Simulation summary

According to optPBE-vdW, monoclinic Ta<sub>2</sub>VCo<sub>2</sub>Mo (No. 12) has a calculated E<sub>g</sub> of 0.00 eV. According to HSE06, wurtzite-derived Mg<sub>2</sub>SbN<sub>3</sub> has a calculated E<sub>g</sub> of 2.72 eV.